Calculations on a C atom (in C5H9O2; bonded to 4 C) of reacted tBuCOOH (split into C5H9O2 (on Si) and H (on O)) on dried a-SiO2 with strained, exposed Si atoms and 1.4 free OH groups per nm² (surface coverage 0.69 nm⁻²) with r²SCAN on r²SCAN+rVV10 geometries (remark: one small patch, and a learned potential made the glass; the surface is metastable, as it has a lower form; other products may be lower) yield a ground-state Bader charge of C of 0.08 e, a Bader charge on core-ionised C, counting the hole's positive charge of -0.98 e and a change in adsorbate Bader electron population from the ground state to the core-hole state (overestimates electron transfer) of 0.07.